## gaseous ZrH(iPr)3, name: hydridotriisopropylzirconium
ωB97X-D3(BJ) results
Zr-H distance (center to ligand): 1.892 Å
shortest Zr-C distance (center to ligand): 2.197 Å
longest Zr-C distance (center to ligand): 2.214 Å
smallest C-Zr-C angle: 108 degrees
largest C-Zr-C angle: 114 degrees
smallest C-Zr-H angle: 93 degrees